DFT results

Q: What does a collision-limit estimate on r²SCAN-D4//PBE0-D3(BJ) give for the gas-phase reaction MgF → Mg + F (remark: not checked against measurements)?
A: The log10 of an upper bound on the high-pressure rate constant in s⁻¹ (200 °C) is -36.0, the log10 of an upper bound on the high-pressure rate constant in s⁻¹ (300 °C) is -27.2 and the log10 of an upper bound on the high-pressure rate constant in s⁻¹ (400 °C) is -21.0.

Q: What does a collision-limit estimate on r²SCAN-D4//PBE0-D3(BJ) give for the gas-phase reaction YCp3(AsH3) → YCp3 + AsH3 (remark: not checked against measurements; at the collision or kT/h limit)?
A: The log10 of an upper bound on the high-pressure rate constant in s⁻¹ (200 °C) is 13.0.

Task: estimate the a collision-limit estimate on ωB97M-V//PBE0-D3(BJ) result for the gas-phase reaction Y(SH)3 → Y(SH)2 + SH (remark: not checked against measurements).
Answer: log10 of an upper bound on the high-pressure rate constant in s⁻¹ (200 °C) -26.6, log10 of an upper bound on the high-pressure rate constant in s⁻¹ (300 °C) -18.9 and log10 of an upper bound on the high-pressure rate constant in s⁻¹ (400 °C) -13.5

Task: estimate the a collision-limit estimate on r²SCAN-D4//PBE0-D3(BJ) result for the gas-phase reaction CH4 → CH3 + H (remark: not checked against measurements).
Answer: log10 of an upper bound on the high-pressure rate constant in s⁻¹ (200 °C) -29.2, log10 of an upper bound on the high-pressure rate constant in s⁻¹ (300 °C) -21.0 and log10 of an upper bound on the high-pressure rate constant in s⁻¹ (400 °C) -15.3

Q: What does a collision-limit estimate on PBE0-D3(BJ) give for the gas-phase reaction Si(NEtMe)4 → Si(NEtMe)3 + NEtMe (remark: not checked against measurements)?
A: The log10 of an upper bound on the high-pressure rate constant in s⁻¹ (200 °C) is -21.9, the log10 of an upper bound on the high-pressure rate constant in s⁻¹ (300 °C) is -14.5 and the log10 of an upper bound on the high-pressure rate constant in s⁻¹ (400 °C) is -9.2.

Task: estimate the a collision-limit estimate on ωB97M-V//PBE0-D3(BJ) result for the gas-phase reaction [AlCl2(OiPr)]2 → 2 AlCl2(OiPr) (remark: not checked against measurements).
Answer: log10 of an upper bound on the high-pressure rate constant in s⁻¹ (200 °C) -13.2, log10 of an upper bound on the high-pressure rate constant in s⁻¹ (300 °C) -7.2 and log10 of an upper bound on the high-pressure rate constant in s⁻¹ (400 °C) -3.1

Q: What does a collision-limit estimate on ωB97M-V//PBE0-D3(BJ) give for the gas-phase reaction In(OtBu)3 → In(OtBu)2 + OtBu (remark: not checked against measurements)?
A: The log10 of an upper bound on the high-pressure rate constant in s⁻¹ (200 °C) is -13.6, the log10 of an upper bound on the high-pressure rate constant in s⁻¹ (300 °C) is -7.6 and the log10 of an upper bound on the high-pressure rate constant in s⁻¹ (400 °C) is -3.3.

Q: What does a collision-limit estimate on ωB97M-V//PBE0-D3(BJ) give for the gas-phase reaction TeH(nPr) → TeH + nPr (remark: not checked against measurements; spin-orbit coupling is treated only roughly)?
A: The log10 of an upper bound on the high-pressure rate constant in s⁻¹ (200 °C) is -5.1, the log10 of an upper bound on the high-pressure rate constant in s⁻¹ (300 °C) is -1.1 and the log10 of an upper bound on the high-pressure rate constant in s⁻¹ (400 °C) is 1.7.

Q: What does a collision-limit estimate on CCSD(T)//PBE0-D3(BJ) give for the gas-phase reaction GeCl3I → GeCl2I + Cl (remark: not checked against measurements)?
A: The log10 of an upper bound on the high-pressure rate constant in s⁻¹ (200 °C) is -21.9, the log10 of an upper bound on the high-pressure rate constant in s⁻¹ (300 °C) is -15.0 and the log10 of an upper bound on the high-pressure rate constant in s⁻¹ (400 °C) is -10.2.

Q: What does a collision-limit estimate on PBE0-D3(BJ) give for the gas-phase reaction Ti(NHEt)(NMe2)3 → Ti(NMe2)3 + NHEt (remark: not checked against measurements)?
A: The log10 of an upper bound on the high-pressure rate constant in s⁻¹ (200 °C) is -17.9, the log10 of an upper bound on the high-pressure rate constant in s⁻¹ (300 °C) is -11.4 and the log10 of an upper bound on the high-pressure rate constant in s⁻¹ (400 °C) is -6.8.

Q: What does a collision-limit estimate on r²SCAN-D4//PBE0-D3(BJ) give for the gas-phase reaction Si(hmds)(OMe)3 → Si(OMe)3 + hmds (hmds: bis(trimethylsilyl)amido) (remark: not checked against measurements)?
A: The log10 of an upper bound on the high-pressure rate constant in s⁻¹ (200 °C) is -29.7, the log10 of an upper bound on the high-pressure rate constant in s⁻¹ (300 °C) is -20.7 and the log10 of an upper bound on the high-pressure rate constant in s⁻¹ (400 °C) is -14.4.

Task: estimate the a collision-limit estimate on ωB97M-V//PBE0-D3(BJ) result for the gas-phase reaction ZnH(SMe) → ZnH + SMe (remark: not checked against measurements).
Answer: log10 of an upper bound on the high-pressure rate constant in s⁻¹ (200 °C) -19.1, log10 of an upper bound on the high-pressure rate constant in s⁻¹ (300 °C) -12.8 and log10 of an upper bound on the high-pressure rate constant in s⁻¹ (400 °C) -8.4

Q: What does a collision-limit estimate on r²SCAN-D4//PBE0-D3(BJ) give for the gas-phase reaction Ag(hfac)(py) → Ag(hfac) + pyridine (hfac: hexafluoroacetylacetonato, py: pyridine) (remark: not checked against measurements)?
A: The log10 of an upper bound on the high-pressure rate constant in s⁻¹ (200 °C) is 4.0, the log10 of an upper bound on the high-pressure rate constant in s⁻¹ (300 °C) is 6.6 and the log10 of an upper bound on the high-pressure rate constant in s⁻¹ (400 °C) is 8.4.

Task: estimate the a collision-limit estimate on ωB97M(2)//PBE0-D3(BJ) result for the gas-phase reaction Zr(OMe)3(OSiMe3) → Zr(OMe)3 + OSiMe3 (remark: not checked against measurements).
Answer: log10 of an upper bound on the high-pressure rate constant in s⁻¹ (200 °C) -40.5, log10 of an upper bound on the high-pressure rate constant in s⁻¹ (300 °C) -29.8 and log10 of an upper bound on the high-pressure rate constant in s⁻¹ (400 °C) -22.3

Task: estimate the a collision-limit estimate on CCSD(T)//PBE0-D3(BJ) result for the gas-phase reaction Ir(iPr-amd)(C2H4)2 → Ir(C2H4)2 + iPr-amd (iPr-amd: N,N'-diisopropylacetamidinato) (remark: not checked against measurements).
Answer: log10 of an upper bound on the high-pressure rate constant in s⁻¹ (200 °C) -17.8, log10 of an upper bound on the high-pressure rate constant in s⁻¹ (300 °C) -11.0 and log10 of an upper bound on the high-pressure rate constant in s⁻¹ (400 °C) -6.3

Task: estimate the a collision-limit estimate on CCSD(T)//PBE0-D3(BJ) result for the gas-phase reaction ZrCl3(OiPr) → ZrCl3 + OiPr (remark: not checked against measurements).
Answer: log10 of an upper bound on the high-pressure rate constant in s⁻¹ (200 °C) -37.2, log10 of an upper bound on the high-pressure rate constant in s⁻¹ (300 °C) -27.5 and log10 of an upper bound on the high-pressure rate constant in s⁻¹ (400 °C) -20.6